Formula; System; Method; Result
Zn in place of one Ti atom 0.2 Å below the Si/Ti-terminated Ti5Si3(0001) surface; -; rev-vdW-DF2; "height of Zn above the clean surface's top atoms -0.33 Å; displacement of Zn from the lattice site 0.30 Å; distance from Zn to the nearest Si 2.58 Å; distance from Zn to the nearest Ti 2.90 Å; Bader charge of Zn -0.19 e; largest displacement of a host atom 0.11 Å"
Zn_Ru defect 4.2 Å beneath the Al/Ru-terminated (110) surface of RuAl; -; rev-vdW-DF2; "height of Zn above the clean surface's top atoms -4.18 Å; displacement of Zn from the lattice site 0.04 Å; distance from Zn to the nearest Al 2.67 Å; distance from Zn to the nearest Ru 2.88 Å; Bader charge of Zn -0.40 e; largest displacement of a host atom 0.13 Å"
Zn in place of one Si atom 4.6 Å below the Si/Ti-terminated C54-TiSi2(131) surface; axes a < b < c; rev-vdW-DF2; "height of Zn above the clean surface's top atoms -4.58 Å; displacement of Zn from the lattice site 0.02 Å; distance from Zn to the nearest Si 2.54 Å; distance from Zn to the nearest Ti 2.60 Å; Bader charge of Zn -0.22 e; largest displacement of a host atom 0.11 Å"